DFT results

Formula & System & Functional & Remark & Result \\
\hline
vdW bilayer of GaSe with zero twist angle and AbbA BccB stacking & at 4 GPa vertical pressure, sites listed from the bottom up, capitals for anions & r2SCAN+rVV10 & not checked against measurements & distance from the top atomic plane of the lower layer to the bottom atomic plane of the upper layer 2.842 Å; electrostatic potential offset between vacuum plateaus (top minus bottom) -44.2 mV; interlayer shear frequency ω_S in the rigid-layer model 23.7 cm-1; interlayer breathing frequency ω_LB in the rigid-layer model 44.3 cm-1; V_top − V_bottom (mean electrostatic potential at each layer's atoms) -45.6 mV; bottom-to-top interlayer electron transfer Δn 1.96 ×10¹² cm⁻² \\
bilayer of BiTeCl (Te-Bi-Cl from the bottom) on BiTeCl (Cl-Bi-Te from the bottom) in AcB CaB stacking & site letters run upward through the stack, cations lowercase and anions uppercase & rev-vdW-DF2 & not checked against measurements; sensitive to the choice of valence shells & distance from the top atomic plane of the lower layer to the bottom atomic plane of the upper layer 3.168 Å \\
HfS2 under HfSSe (Se-Hf-S from the bottom), AbC AcB-stacked bilayer & stacking listed bottom to top, anions in uppercase, layers strained to a common in-plane lattice constant & rev-vdW-DF2 & not checked against measurements; sensitive to the choice of valence shells & distance from the top atomic plane of the lower layer to the bottom atomic plane of the upper layer 3.069 Å \\
bilayer of GaSe-type GaInSe2 (Se-Ga-In-Se from the bottom) on GaSe-type GaInSe2 (Se-In-Ga-Se from the bottom) in AbbA BccB stacking & site letters run upward through the stack, cations lowercase and anions uppercase & LDA & not checked against measurements & distance from the top atomic plane of the lower layer to the bottom atomic plane of the upper layer 2.999 Å; electrostatic potential offset between vacuum plateaus (top minus bottom) -30.1 mV; interlayer shear frequency ω_S in the rigid-layer model 14.8 cm-1; interlayer breathing frequency ω_LB in the rigid-layer model 24.6 cm-1; V_top − V_bottom (mean electrostatic potential at each layer's atoms) -32.0 mV \\
a bilayer of boron phosphide on MoSSe (Se-Mo-S from the bottom) in AbA Bc stacking & sites lettered from the bottom, anions in capitals, strained to a common lattice & LDA & not checked against measurements & distance from the top atomic plane of the lower layer to the bottom atomic plane of the upper layer 3.164 Å; electrostatic potential offset between vacuum plateaus (top minus bottom) -466.7 mV; interlayer shear frequency ω_S in the rigid-layer model 30.2 cm-1; interlayer breathing frequency ω_LB in the rigid-layer model 59.7 cm-1 \\
bilayer van der Waals heterostructure of MgCl2 on PtSe2 with parallel AbC AbC stacking & stacking listed bottom to top, anions in uppercase, layers strained to a common in-plane lattice constant & LDA & not checked against measurements & distance from the top atomic plane of the lower layer to the bottom atomic plane of the upper layer 3.012 Å; electrostatic potential offset between vacuum plateaus (top minus bottom) 261.3 mV; interlayer shear frequency ω_S in the rigid-layer model 18.4 cm-1; interlayer breathing frequency ω_LB in the rigid-layer model 32.4 cm-1 \\
bilayer of GaSe-type Ga2SeTe (Se-Ga-Ga-Te from the bottom) on ZrSe2 in AbC AbbA stacking & stacking listed bottom to top, anions in uppercase, layers strained to a common in-plane lattice constant & r2SCAN+rVV10 & not checked against measurements & distance from the top atomic plane of the lower layer to the bottom atomic plane of the upper layer 3.129 Å; electrostatic potential offset between vacuum plateaus (top minus bottom) 375.8 mV; interlayer shear frequency ω_S in the rigid-layer model 15.5 cm-1; interlayer breathing frequency ω_LB in the rigid-layer model 27.1 cm-1; bottom-to-top interlayer electron transfer Δn -0.82 ×10¹² cm⁻² \\
bilayer of GaSe-type In2SeTe (Se-In-In-Te from the bottom) in AbbA BccB stacking & site letters run upward through the stack, cations lowercase and anions uppercase & optB86b-vdW & not checked against measurements; sensitive to the choice of valence shells & distance from the top atomic plane of the lower layer to the bottom atomic plane of the upper layer 3.085 Å \\
a bilayer of H-MoSeTe (Se-Mo-Te from the bottom) in AbA CaC stacking & sites lettered from the bottom, anions in capitals & r2SCAN+rVV10 & - & distance from the top atomic plane of the lower layer to the bottom atomic plane of the upper layer 3.426 Å; interlayer shear frequency ω_S in the rigid-layer model 14.2 cm-1; interlayer breathing frequency ω_LB in the rigid-layer model 26.0 cm-1 \\
an antiparallel bilayer of GaSe-type InS on SnSe2 in AbC AccA stacking & sites lettered from the bottom, anions in capitals, strained to a common lattice & r2SCAN+rVV10 & not checked against measurements & distance from the top atomic plane of the lower layer to the bottom atomic plane of the upper layer 3.112 Å; electrostatic potential offset between vacuum plateaus (top minus bottom) 4.1 mV; interlayer shear frequency ω_S in the rigid-layer model 14.3 cm-1; interlayer breathing frequency ω_LB in the rigid-layer model 26.5 cm-1; bottom-to-top interlayer electron transfer Δn -0.55 ×10¹² cm⁻² \\
monolayer ZrSSe on monolayer GaSe, Se-Zr-S from the bottom, in AbbA BaC stacking & stacking listed bottom to top, anions in uppercase, layers strained to a common in-plane lattice constant & r2SCAN+rVV10 & not checked against measurements & distance from the top atomic plane of the lower layer to the bottom atomic plane of the upper layer 3.280 Å; electrostatic potential offset between vacuum plateaus (top minus bottom) 36.8 mV; interlayer shear frequency ω_S in the rigid-layer model 12.3 cm-1; interlayer breathing frequency ω_LB in the rigid-layer model 29.1 cm-1; bottom-to-top interlayer electron transfer Δn 1.09 ×10¹² cm⁻² \\
bilayer of H-WSeTe (Se-W-Te from the bottom) in AbA BaB stacking & site letters run upward through the stack, cations lowercase and anions uppercase & r2SCAN+rVV10 & - & distance from the top atomic plane of the lower layer to the bottom atomic plane of the upper layer 3.396 Å; interlayer shear frequency ω_S in the rigid-layer model 14.6 cm-1; interlayer breathing frequency ω_LB in the rigid-layer model 24.3 cm-1 \\
SnS2 under HfSSe (Se-Hf-S from the bottom), AbC AcB-stacked bilayer & stacking listed bottom to top, anions in uppercase, layers strained to a common in-plane lattice constant & rev-vdW-DF2 & not checked against measurements; sensitive to the choice of valence shells & distance from the top atomic plane of the lower layer to the bottom atomic plane of the upper layer 3.059 Å \\
AcBbA BcCaB configuration of double-layer In2S3 (α-In2Se3 structure type, inner cations tetrahedral, outer cations octahedral) & at 4 GPa vertical pressure, sites listed from the bottom up, capitals for anions & r2SCAN+rVV10 & not checked against measurements; a layer's own planes slip at some shifts, so it may keep its form only by symmetry & distance from the top atomic plane of the lower layer to the bottom atomic plane of the upper layer 2.597 Å; electrostatic potential offset between vacuum plateaus (top minus bottom) 36.1 mV; interlayer shear frequency ω_S in the rigid-layer model 25.7 cm-1; interlayer breathing frequency ω_LB in the rigid-layer model 44.4 cm-1; V_top − V_bottom (mean electrostatic potential at each layer's atoms) 37.6 mV; bottom-to-top interlayer electron transfer Δn -0.11 ×10¹² cm⁻² \\
bilayer of WSiGeN4 (N-Si-N-W-N-Ge-N from the bottom) in AbBcBbA BcCaCcB stacking & site letters run upward through the stack, cations lowercase and anions uppercase & rev-vdW-DF2 & not checked against measurements & distance from the top atomic plane of the lower layer to the bottom atomic plane of the upper layer 2.958 Å; electrostatic potential offset between vacuum plateaus (top minus bottom) -903.7 mV; interlayer shear frequency ω_S in the rigid-layer model 13.6 cm-1; interlayer breathing frequency ω_LB in the rigid-layer model 25.4 cm-1 \\
2L WSSe (SeWS–SWSe, AbA BcB stacking) & at 1 GPa vertical pressure, sites listed from the bottom up, capitals for anions & optB86b-vdW & not checked against measurements; sensitive to the choice of valence shells & distance from the top atomic plane of the lower layer to the bottom atomic plane of the upper layer 2.913 Å \\
antiparallel MgBr2/SnSe2 heterobilayer with AbC AcB stacking (MgBr2 on top) & stacking listed bottom to top, anions in uppercase, layers strained to a common in-plane lattice constant & rev-vdW-DF2 & not checked against measurements; sensitive to the choice of valence shells & distance from the top atomic plane of the lower layer to the bottom atomic plane of the upper layer 3.221 Å \\
bilayer of GaSe-type GaInS2 (S-Ga-In-S from the bottom) on SnS2 in AbC AbbA stacking & stacking listed bottom to top, anions in uppercase, layers strained to a common in-plane lattice constant & rev-vdW-DF2 & not checked against measurements & distance from the top atomic plane of the lower layer to the bottom atomic plane of the upper layer 2.963 Å; electrostatic potential offset between vacuum plateaus (top minus bottom) -293.0 mV; interlayer shear frequency ω_S in the rigid-layer model 18.8 cm-1; interlayer breathing frequency ω_LB in the rigid-layer model 29.6 cm-1 \\
parallel-stacked CdI2-type ZnBr2-on-HfSe2 bilayer, AbC AbC & stacking listed bottom to top, anions in uppercase, layers strained to a common in-plane lattice constant & LDA & not checked against measurements & distance from the top atomic plane of the lower layer to the bottom atomic plane of the upper layer 3.012 Å; electrostatic potential offset between vacuum plateaus (top minus bottom) 134.2 mV; interlayer shear frequency ω_S in the rigid-layer model 15.5 cm-1; interlayer breathing frequency ω_LB in the rigid-layer model 29.6 cm-1 \\
a bilayer of GaSe-type GaInS2 (S-In-Ga-S from the bottom) on PtSe2 in AbC AccA stacking & sites lettered from the bottom, anions in capitals, strained to a common lattice & optB86b-vdW & not checked against measurements; sensitive to the choice of valence shells & distance from the top atomic plane of the lower layer to the bottom atomic plane of the upper layer 2.950 Å \\
ZrS2 under HfSSe (S-Hf-Se from the bottom), AbC AcB-stacked bilayer & stacking listed bottom to top, anions in uppercase, layers strained to a common in-plane lattice constant & r2SCAN+rVV10 & not checked against measurements & distance from the top atomic plane of the lower layer to the bottom atomic plane of the upper layer 3.076 Å; electrostatic potential offset between vacuum plateaus (top minus bottom) -7.5 mV; interlayer shear frequency ω_S in the rigid-layer model 14.7 cm-1; interlayer breathing frequency ω_LB in the rigid-layer model 33.7 cm-1; bottom-to-top interlayer electron transfer Δn -1.18 ×10¹² cm⁻² \\